DFT results

AlN3ScY (Imm2) | SevenNet-l3i5 (machine-learned potential) | min. optical phonon freq. at Γ (imag. as negative) -215.4 cm^-1